Computed values

Cu on In's site with added H near the interface of amorphous HfO2 on amorphous In2O3, 3.2 Å into the amorphous In2O3 from interface 1 by HSE06 (remark: one site in one model; the glass itself may hold the carrier; includes a wider rearrangement of the stack; involves a charge at which the stack's own anions bond to each other; its depth differs with its charge; not checked against measurements) => +4/+3 CTL referenced to the VBM of amorphous In2O3 0.74 eV, +3/+1 CTL referenced to the VBM of amorphous In2O3 1.36 eV, +3/0 CTL referenced to the VBM of amorphous In2O3 1.32 eV